Calculated properties

Formula; Space group; Theory; Result
As3 Ca3 Nb1 O1; Pnma, orthorhombic; r2SCAN meta-GGA; "hole effective mass along the a axis 0.92 m_e; hole effective mass along the b axis 3.4 m_e; c-axis hole effective mass 3.6 m_e"
K1 S3 Si1 Tl1; C2/m, monoclinic; r2SCAN+rVV10; "hole effective mass along the b axis 0.45 m_e; mh* at 7° from [10−1] 2.3 m_e; mh* at 15° from [101] 2.8 m_e"
phosphorus(III) oxide; P2_1/c, monoclinic; r2SCAN+rVV10; "mh* at 11° from [101] 1.3 m_e; hole effective mass along the b axis 1.7 m_e; mh* at 7° from [10−1] 2.1 m_e"
SrSiH6; R-3m; r2SCAN meta-GGA; "hole effective mass mh* in the (001) plane 2.0 m_e; c-axis hole effective mass 0.82 m_e"
Cl1 H4 Tl1; C2/m, monoclinic; r2SCAN+rVV10; "hole effective mass along the b axis 0.35 m_e; c-axis hole effective mass 0.36 m_e"
At2 H1 Pr1; R3m, rhombohedral; r2SCAN+rVV10; "hole effective mass mh* in the (001) plane 1.0 m_e; c-axis hole effective mass 0.97 m_e"
C6H7N3O2; P2_1/c, monoclinic; r2SCAN+rVV10; "hole effective mass at 4° from the a axis 1.7 m_e; hole effective mass along the b axis 5.5 m_e; hole effective mass at 4 degrees from the direction perpendicular to the ab plane 22 m_e"
Ag1 Fe1 O7 V2; P-1, triclinic; r2SCAN+U; "hole effective mass at 32 degrees from the direction perpendicular to the ab plane 2.2 m_e; hole eff. mass (43° from c) 4.6 m_e; hole effective mass at 32° from the a axis 16 m_e"
Bi1 F7 Pt1; P2_1/c, monoclinic; r2SCAN meta-GGA; "hole effective mass along the b axis 7.1 m_e; hole effective mass at 13 degrees from the direction perpendicular to the ab plane 11 m_e; hole effective mass at 13° from the a axis 18 m_e"
Li1 Mn1 Na1 O3; C2/m, monoclinic; r2SCAN+U; "hole effective mass along the b axis 2.9 m_e; hole effective mass along the a axis 3.1 m_e; hole effective mass perpendicular to the ab plane 39 m_e"
Br8 Hg1 Np2; C2/m, monoclinic; r2SCAN+rVV10; "hole effective mass at 12 degrees from the direction perpendicular to the ab plane 0.32 m_e; hole effective mass along the b axis 2.4 m_e; hole effective mass at 12° from the a axis 5.5 m_e"
NiNbO4; I41md; r2SCAN+U; "hole effective mass mh* in the (001) plane 2.0 m_e; c-axis hole effective mass 2.3 m_e"
Ca1 Ge1 Mg1; Pnma, orthorhombic; r2SCAN meta-GGA; "hole effective mass along the a axis 0.15 m_e; c-axis hole effective mass 0.52 m_e; hole effective mass along the b axis 0.90 m_e"
H1 La1 S1; P6_3/mmc, hexagonal; r2SCAN meta-GGA; "hole effective mass mh* in the (001) plane 1.1 m_e; c-axis hole effective mass 1.5 m_e"
Cs2Sr(SeO3)2; R-3m; r2SCAN meta-GGA; "hole effective mass mh* in the (001) plane 17 m_e; c-axis hole effective mass 2.0 m_e"
Cs2 Se1 Te3 Y2; P3m1, trigonal; r2SCAN+rVV10; hole effective mass mh* in the (001) plane 0.42 m_e